Computed values

hydroxylated α-Al2O3(0001) slab carrying 15.3 bridging OH groups per square nanometer of surface, surface O atom (bonded to 2 Al, and to W of the adsorbate; accepting an H bond from O; level with the adsorbate-free surface's top heavy atom; one of 2 alike) beside the adsorbed product of the step O-H* + O-WF5* → (O)2WF4* + HF (earlier: WF6 binds at O-H and loses F as HF), adsorbed at an areal density of 0.73/nm²; r2SCAN on r2SCAN+rVV10 geometries (remark: the product may have lower forms); ground-state q_Bader(O): -1.32 e; net Bader charge of the core-ionized oxygen atom, core-hole charge included: -0.82 e; full span of initial-state O 1s XPS shifts within the set of like atoms (highest − lowest): 0.10 eV
hydroxylated α-quartz SiO2(10-10) with 7.6 vicinal silanol groups per nm², surface O atom (bonded to H and Si, and to Ga of the adsorbate; donating an H bond to O; level with the adsorbate-free surface's top heavy atom) beside intact adsorbed GaMe3, adsorbed at an areal density of 0.76/nm²; r2SCAN on r2SCAN+rVV10 geometries; ground-state q_Bader(O): -1.52 e; net Bader charge of the core-ionized oxygen atom, core-hole charge included: -0.90 e
hydroxylated β-Ga2O3(010) at a terminal OH coverage of 5.8 nm⁻² and a bridging OH coverage of 5.8 nm⁻², surface O atom (bonded to H and Ga, and to Sn of the adsorbate; donating an H bond to O; 0.5 Å below the adsorbate-free surface's top heavy atom) beside the adsorbed product of the step O-Sn(NMe2)3* + H2O → O-Sn(NMe2)2(OH)* + HNMe2 (earlier: Sn(NMe2)4 binds at O-H and loses NMe2 as HNMe2), adsorbed at an areal density of 0.73/nm²; r2SCAN on r2SCAN+rVV10 geometries (remark: the product may have lower forms); ground-state q_Bader(O): -1.37 e; net Bader charge of the core-ionized oxygen atom, core-hole charge included: -0.86 e
monoclinic ZrO2 (P21/c), Al on Zr's site next to Al on Zr's site, charge 0, atom: O with 1 O at 1.48 Å, 1 Al at 1.87 Å and 1 Zr at 2.38 Å, 1.9 Å from the defect; r2SCAN; O Bader charge q (ground state): -0.81 e; defect-induced change in the Bader charge on oxygen: 0.55 e
hexagonal La2O3 (P-3m1), N on O's site next to Si on La's site, charge 0, on the O site with 4 La at 2.37 to 2.45 Å, atom: O with 1 Si at 1.68 Å and 3 La at 2.64 to 2.73 Å, 1.7 Å from the defect; r2SCAN; O Bader charge q (ground state): -1.56 e; defect-induced change in the Bader charge on oxygen: -0.20 e
m-HfO2, nearest-neighbor S_O–Sr_Hf pair, charge state +2, at the O site coordinated by 3 Hf at 2.04–2.14 Å; r2SCAN; O Bader charge (one atom, 1.6 Å from the defect center): -1.28 e; O Bader charge (one atom, 1.7 Å from the defect center): -1.26 e; Hf Bader charge (one atom, 2.6 Å from the defect center): 2.57 e; average net Bader charge of 3 oxygen atoms at a distance of 3.1 Å from the defect centre: -1.33 e; O Bader charge (one atom, 3.2 Å from the defect center): -1.34 e; Hf Bader charge (one atom, 3.3 Å from the defect center): 2.58 e
HfZrO4 (Pc), nearest-neighbor W_Hf–Va_Zr pair, polar orthorhombic phase, alternating Hf/Zr (001) layers, charge state 0; r2SCAN; O Bader charge (one atom, 4.0 Å from the defect center): -1.25 e; O Bader charge (one atom, 4.2 Å from the defect center): -1.28 e
rutile TiO2 (P4_2/mnm), nearest-neighbor Al_Ti–H_i pair, charge 0, atom: O with 1 H at 0.98 Å, 1 Al at 1.95 Å and 2 Ti at 2.15 to 2.16 Å, 1.0 Å from the defect; r2SCAN; O Bader charge q (ground state): -1.39 e; defect-induced change in the Bader charge on oxygen: -0.22 e